compound, symmetry, theory, logarithmic volume derivative of the magnetic moment, bulk modulus under hydrostatic loading [GPa]
Fe4RuAl5, P4/mmm, r2SCAN, 1.35, 145
tetragonal InZn3Ti4, P4/mmm, r2SCAN, 0.53, 111
tetragonal Fe2LaBaO6, P4/mmm, r²SCAN+U, 0.11, 173
tetragonal Au3Ni, P4/mmm, r2SCAN, 3.70, 161
monoclinic VAgTe4, C2/m, r²SCAN+rVV10, 0.32, 34.7
monoclinic MoNbTe4, Pm, r²SCAN+rVV10, 5.63, 34.4
VWMoMn, F-43m, r2SCAN, 3.70, 171
orthorhombic NiCoFeV, Pmmm, r2SCAN, 1.69, 182